Calculated properties

Crystal	Space group	Theory	min. optical phonon freq. at Γ (imag. as negative) [cm-1]
ScZr2P	Cmcm	PBEsol	104.7
Ca4Sb2N	I4/mmm	PET-OMAD-S (machine-learned potential)	75.79
HfTiMoPd	P4mm	PET-OMAD-S (machine-learned potential)	107.3
MgPd2Cu	Fm-3m	EAM (force field)	131.4
SnIrCa	P4/nmm	MACE-MPA-0 (machine-learned potential)	72.97
InPtSr	P-62m	PBEsol	62.62
Ni2Y2Te	P-6m2	SevenNet-0 (machine-learned potential)	85.53
Ga6P5As	P31m	PET-MAD-S 1.6+D3(BJ) (machine-learned potential)	77.07
CoFe2Mn	Pmm2	PET-OMat-S (machine-learned potential)	104.1
Ni7Pt3	Pmm2	PET-OMat-S (machine-learned potential)	51.43
InCu2SeS2	Cc	PBEsol	53.71
In2ZnIr	P63/mmc	MACE-MPA-0 (machine-learned potential)	52.55
Ru3PtGa4	R-3m	SevenNet-l3i5 (machine-learned potential)	68.09
Cs5H4Br	C2/m	PET-OMat-S (machine-learned potential)	28.20
Au5Pd4	I4/mmm	PBEsol	85.69
AlNi4	I4/m	PET-OMat-S (machine-learned potential)	186.9